Computed values

compound & space group & theory & volume per atom [Å³/atom] \\
\hline
GeTl$_{2}$S$_{4}$ & No. 12 & r²SCAN & 24 \\